Simulation summary

Pd2TeSeS2 in P21, No. 4 by LDA (remark: doubtful: it includes the strain energy of another functional's geometry) → energy relative to the composition-weighted average of PdSeS and PdTeS in their Pca21 forms 11.11 meV per atom
Pd4TeSe3S4 in P1 by LDA (remark: doubtful: it includes the strain energy of another functional's geometry) → energy relative to the composition-weighted average of PdSeS and PdTeS in their Pca21 forms 9.534 meV per atom
Pd4Te3SeS4 in P1, No. 1 by GGA-PBEsol (remark: doubtful: the cell and its end members may not have kept one structure) → energy relative to the composition-weighted average of PdSeS and PdTeS in their Pca21 forms 4.808 meV per atom